{"compound": "CsKBr2", "space_group": "P4/mmm", "method": "LAK", "remark": "doubtful: it includes the strain energy of another functional's geometry", "energy of mixing from KBr and CsBr in the Fm-3m structure [meV/atom]": 50.13}
{"compound": "CsK3Br4", "space_group": "Pm-3m", "method": "LAK", "remark": "doubtful: it includes the strain energy of another functional's geometry", "energy of mixing from KBr and CsBr in the Fm-3m structure [meV/atom]": 45.31}